PBE0-D3(BJ)/SMD//B3LYP-D4 with 12 explicit outer waters run on the aqueous equilibrium [SiO(C6H4O2)(OH)2]²⁻ + C6H6O2 ⇌ [Si(C6H4O2)2(OH)2]²⁻ + H2O, ligand, in any protonation state: catecholate (remark: not checked against measurements, and ωB97M-V/SMD's mean absolute error on binding constants is 1.8 log units) finished: log K at 25 °C = 6.8
LC-ωPBE-D3(BJ)/SMD//B3LYP-D4 with no outer waters run on aqueous speciation reaction [WO2(C3H3O4)(OH)(H2O)] + C3H4O4 = [WO2(C3H3O4)2(H2O)] + H2O, ligand, in any protonation state: malonate (remark: not checked against measurements, and ωB97M-V/SMD's mean absolute error on binding constants is 8.1 log units) finished: log K at 25 °C = -4.2
r2SCAN-D4/SMD//B3LYP-D4 with no outer waters run on the aqueous equilibrium [WO2(OH)2(H2O)2] + C9H7NO ⇌ [WO2(C9H6NO)(OH)(H2O)] + 2 H2O, ligand, in any protonation state: 8-hydroxyquinolinate (remark: not checked against measurements, and ωB97M-V/SMD's mean absolute error on binding constants is 8.1 log units) finished: log K at 25 °C = 7.1
r2SCAN-D4/SMD//B3LYP-D4 with no outer waters run on the aqueous equilibrium [NbO(OH)4(H2O)]⁻ + H3PO4 ⇌ [NbO(HPO4)(OH)2(H2O)]⁻ + 2 H2O, ligand, in any protonation state: phosphate (remark: not checked against measurements, and ωB97M-V/SMD's mean absolute error on binding constants is 8.1 log units) finished: log K at 25 °C = 13.7
PBE0-D3(BJ)/SMD//B3LYP-D4 with 12 explicit outer waters run on reaction [TiOCl2(H2O)3] + Cl⁻ + H⁺ ⇌ [TiCl3(OH)(H2O)2] + H2O in aqueous solution (remark: not checked against measurements, and ωB97M-V/SMD's mean absolute error on binding constants is 1.8 log units) finished: log K at 25 °C = -3.4
LC-ωPBE-D3(BJ)/SMD//B3LYP-D4 with no outer waters run on equilibrium in water between reactants [Ge(OH)5]⁻ + C3H4O4 and products [Ge(C3H2O4)(OH)3(H2O)]⁻ + H2O, ligand, in any protonation state: malonate (remark: not checked against measurements, and ωB97M-V/SMD's mean absolute error on binding constants is 8.1 log units) finished: log K at 25 °C = 5.5
r2SCAN-D4/SMD//B3LYP-D4 with 12 explicit outer waters run on conversion of [Sb(OH)3] to [Sb(NH3)(OH)3] by uptake of one NH3 molecule in water (remark: not checked against measurements, and ωB97M-V/SMD's mean absolute error on binding constants is 1.8 log units) finished: log K at 25 °C = -0.1
ωB97M-V/SMD//B3LYP-D4 with no outer waters run on aqueous equilibrium [MoO3(OH)]⁻ + C6H5NO2 ⇌ [MoO3(C6H4NO2)(H2O)]⁻, ligand, in any protonation state: picolinate (remark: not checked against measurements, and ωB97M-V/SMD's mean absolute error on binding constants is 8.1 log units) finished: log K at 25 °C = 1.2, ΔG° of reaction at 25 °C = -7.0 kJ mol⁻¹
ωB97M-V/C-PCM//B3LYP-D4 with no outer waters run on aqueous speciation reaction [MoO2(OH)2(H2O)] + C4H6O6 = [MoO2(C4H5O6)(OH)(H2O)] + H2O, ligand, in any protonation state: L-tartrate (remark: not checked against measurements, and ωB97M-V/SMD's mean absolute error on binding constants is 8.1 log units) finished: log K at 25 °C = 2.3
r2SCAN-D4/SMD//B3LYP-D4 with 12 explicit outer waters run on aqueous speciation reaction [Hf(OH)4(H2O)2] + H3PO4 = [Hf(HPO4)(OH)2(H2O)3] + H2O, ligand, in any protonation state: phosphate (remark: not checked against measurements, and ωB97M-V/SMD's mean absolute error on binding constants is 1.8 log units) finished: log K at 25 °C = 7.0
PBE0-D3(BJ)/SMD//B3LYP-D4 with no outer waters run on aqueous equilibrium [TaO(OH)4(H2O)]⁻ + C4H6O6 ⇌ [Ta(C4H3O6)(OH)3]⁻ + 3 H2O, ligand, in any protonation state: L-tartrate (remark: not checked against measurements, and ωB97M-V/SMD's mean absolute error on binding constants is 8.1 log units) finished: log K at 25 °C = 19.1
ωB97M-V/SMD//B3LYP-D4 with no outer waters run on aqueous equilibrium [Sb(OH)3] + H3PO4 + H2O ⇌ [Sb(H2PO4)(OH)2(H2O)2], ligand, in any protonation state: phosphate (remark: not checked against measurements, and ωB97M-V/SMD's mean absolute error on binding constants is 8.1 log units) finished: log K at 25 °C = 1.5, ΔG° of reaction at 25 °C = -8.5 kJ mol⁻¹
ωB97M-V/SMD//B3LYP-D4 with 12 explicit outer waters plus a DLPNO-CCSD(T) correction found without them run on the aqueous equilibrium [TiO(OH)4]²⁻ + Cl⁻ + H⁺ ⇌ [TiO2Cl(OH)]²⁻ + 2 H2O (remark: not checked against measurements, and ωB97M-V/SMD's mean absolute error on binding constants is 1.8 log units) finished: log K at 25 °C = 3.3
DLPNO-CCSD(T)/CBS//B3LYP-D4 plus ωB97M-V/SMD solvation with no outer waters and a literature proton hydration energy run on addition of H⁺ and HCO3⁻ to [TaO(OH)3(H2O)2](aq) with loss of H2O to produce [Ta(HCO3)(OH)4(H2O)](aq), ligand, in any protonation state: carbonate (remark: not checked against measurements, and ωB97M-V/SMD's mean absolute error on binding constants is 8.1 log units) finished: log K at 25 °C = 4.9
ωB97M-V/SMD//B3LYP-D4 with 12 explicit outer waters run on uptake of one C6H13NO4 molecule by [Ti(OH)4(H2O)2](aq) to produce [Ti(C6H11NO4)(OH)2](aq) with loss of 4 H2O, ligand, in any protonation state: bicinate (remark: not checked against measurements, and ωB97M-V/SMD's mean absolute error on binding constants is 1.8 log units) finished: log K at 25 °C = 11.9, ΔG° of reaction at 25 °C = -68.1 kJ mol⁻¹
ωB97M-V/C-PCM//B3LYP-D4 with no outer waters run on the aqueous equilibrium [CrOF4(H2O)] + HF ⇌ [CrF5(OH)] + H2O (remark: not checked against measurements, and ωB97M-V/SMD's mean absolute error on binding constants is 8.1 log units) finished: log K at 25 °C = -41.0
DLPNO-CCSD(T)/CBS//B3LYP-D4 plus ωB97M-V/SMD solvation with no outer waters run on aqueous speciation reaction [NbO(OH)3(H2O)2] + H2O2 = [NbO(O2)(OH)(H2O)3] + H2O, ligand, in any protonation state: peroxide (remark: not checked against measurements, and ωB97M-V/SMD's mean absolute error on binding constants is 8.1 log units) finished: log K at 25 °C = 5.6
r2SCAN-D4/SMD//B3LYP-D4 with no outer waters run on uptake of one C6H6O molecule by [Ti(OH)4(H2O)2](aq) to produce [Ti(C6H5O)(OH)3(H2O)](aq) with loss of 2 H2O, ligand, in any protonation state: phenolate (remark: not checked against measurements, and ωB97M-V/SMD's mean absolute error on binding constants is 8.1 log units) finished: log K at 25 °C = 1.9
ωB97M-V/SMD//B3LYP-D4 with no outer waters run on the aqueous equilibrium [MoO2(H2PO4)(OH)(H2O)2] + H3PO4 ⇌ [MoO2(H2PO4)2(H2O)2] + H2O, ligand, in any protonation state: phosphate (remark: not checked against measurements, and ωB97M-V/SMD's mean absolute error on binding constants is 8.1 log units) finished: log K at 25 °C = 1.6, ΔG° of reaction at 25 °C = -9.4 kJ mol⁻¹
r2SCAN-D4/SMD//B3LYP-D4 with no outer waters run on aqueous speciation reaction [Si(OH)4] + C6H8O7 = [Si(C6H6O7)(OH)2(H2O)] + H2O, ligand, in any protonation state: citrate (remark: not checked against measurements, and ωB97M-V/SMD's mean absolute error on binding constants is 8.1 log units) finished: log K at 25 °C = -3.4
ωB97M-V/C-PCM//B3LYP-D4 with no outer waters and a literature proton hydration energy run on addition of H⁺ and HCO3⁻ to [Hf(OH)4(H2O)2](aq) with loss of H2O to produce [Hf(CO3)(OH)2(H2O)3](aq), ligand, in any protonation state: carbonate (remark: not checked against measurements, and ωB97M-V/SMD's mean absolute error on binding constants is 8.1 log units) finished: log K at 25 °C = 10.4
PBE0-D3(BJ)/SMD//B3LYP-D4 with 12 explicit outer waters run on ligand exchange reaction [PtCl(OH)5]²⁻ + Cl⁻ + H⁺ → [PtCl2(OH)4]²⁻ + H2O in water (remark: not checked against measurements, and ωB97M-V/SMD's mean absolute error on binding constants is 1.8 log units) finished: log K at 25 °C = 4.5
LC-ωPBE-D3(BJ)/SMD//B3LYP-D4 with no outer waters run on aqueous speciation reaction [TiO(C3H2O4)(H2O)3] + C3H4O4 = [Ti(C3H3O4)2(OH)2(H2O)] + H2O, ligand, in any protonation state: malonate (remark: not checked against measurements, and ωB97M-V/SMD's mean absolute error on binding constants is 8.1 log units) finished: log K at 25 °C = -0.1
ωB97M-V/SMD//B3LYP-D4 with 12 explicit outer waters run on equilibrium in water between reactants [VO2(OH)2]⁻ + C2H4O2 and products [VO2(C2H3O2)(OH)]⁻ + H2O, ligand, in any protonation state: acetate (remark: not checked against measurements, and ωB97M-V/SMD's mean absolute error on binding constants is 1.8 log units) finished: log K at 25 °C = -0.5, ΔG° of reaction at 25 °C = 2.9 kJ mol⁻¹
LC-ωPBE-D3(BJ)/SMD//B3LYP-D4 with no outer waters run on aqueous speciation reaction [Si(OH)4] + C2H4O2 = [Si(C2H3O2)(OH)3] + H2O, ligand, in any protonation state: acetate (remark: not checked against measurements, and ωB97M-V/SMD's mean absolute error on binding constants is 8.1 log units) finished: log K at 25 °C = -3.4
PBE0-D3(BJ)/SMD//B3LYP-D4 with no outer waters run on aqueous speciation reaction [MoO2(OH)2(H2O)] + C3H4O4 = [MoO2(C3H3O4)(OH)(H2O)] + H2O, ligand, in any protonation state: malonate (remark: not checked against measurements, and ωB97M-V/SMD's mean absolute error on binding constants is 8.1 log units) finished: log K at 25 °C = -0.7
PBE0-D3(BJ)/SMD//B3LYP-D4 with no outer waters and a literature proton hydration energy run on addition of H⁺ and NO3⁻ to [Ti(OH)4(H2O)2](aq) with loss of H2O to produce [TiO(NO3)(OH)(H2O)3](aq), ligand, in any protonation state: nitrate (remark: not checked against measurements, and ωB97M-V/SMD's mean absolute error on binding constants is 8.1 log units) finished: log K at 25 °C = 3.9
ωB97M-V/SMD//B3LYP-D4 with 12 explicit outer waters run on uptake of one C2H2O4 molecule by [Ge(C2O4)(OH)2(H2O)2](aq) to produce [Ge(C2O4)2(H2O)2](aq) with loss of 2 H2O, ligand, in any protonation state: oxalate (remark: not checked against measurements, and ωB97M-V/SMD's mean absolute error on binding constants is 1.8 log units) finished: log K at 25 °C = 5.9, ΔG° of reaction at 25 °C = -33.4 kJ mol⁻¹
r2SCAN-D4/SMD//B3LYP-D4 with no outer waters and a literature proton hydration energy run on the aqueous equilibrium [Ti(OH)4(H2O)2] + HSO4⁻ + H⁺ ⇌ [TiO(SO4)(H2O)4] + H2O, ligand, in any protonation state: sulfate (remark: not checked against measurements, and ωB97M-V/SMD's mean absolute error on binding constants is 8.1 log units) finished: log K at 25 °C = 6.2
LC-ωPBE-D3(BJ)/SMD//B3LYP-D4 with no outer waters run on aqueous speciation reaction [Si(OH)4] + C6H6O2 = [Si(C6H5O2)(OH)3] + H2O, ligand, in any protonation state: catecholate (remark: not checked against measurements, and ωB97M-V/SMD's mean absolute error on binding constants is 8.1 log units) finished: log K at 25 °C = -3.1
PBE0-D3(BJ)/SMD//B3LYP-D4 with no outer waters and a literature proton hydration energy run on formation of [GeCl2(OH)3]⁻ from [GeCl(OH)4]⁻, Cl⁻ and H⁺ in aqueous solution with release of H2O (remark: not checked against measurements, and ωB97M-V/SMD's mean absolute error on binding constants is 8.1 log units) finished: log K at 25 °C = 9.1
ωB97M-V/SMD//B3LYP-D4 with no outer waters run on the aqueous equilibrium [Ge(OH)4] + C3H4O4 ⇌ [Ge(C3H3O4)(OH)3] + H2O, ligand, in any protonation state: malonate (remark: not checked against measurements, and ωB97M-V/SMD's mean absolute error on binding constants is 8.1 log units) finished: log K at 25 °C = -2.3, ΔG° of reaction at 25 °C = 13.4 kJ mol⁻¹